ordered In0.3Ga0.5Al0.2As0.2Sb0.8 (Pm)
functional: N12
energy of mixing from In4AlAsSb4 and Ga4AlAsSb4 in the R3m structure: 19.72 meV/atom